Computed values

[HISS] (11-20) TlSbTeO6 surface (P312, No. 149), 5.3 Å film: CBM depth below vacuum = 3.72 eV
[optB88-vdW] palmierite-type Sr3P2O8 (remark: doubtful: it includes the strain energy of another functional's geometry): formation energy = -3.16 eV/atom; vs measured: formation enthalpy -985.4 kcal/mol, or -3.287 eV/atom (298 K)
[DFT (r2SCAN)] CsBeBr3 (C2/m, No. 12), Br-site Se (5-fold site), 1 in 24: theoretical largest Eg near the Fermi energy = 3.586 eV, theoretical HOMO-LUMO gap = 0.914 eV
[DFT (r2SCAN)] (101) Ga2SnBi2 surface (I4/mmm, No. 139), 7.5 Å film: E_surf = 0.25 J/m2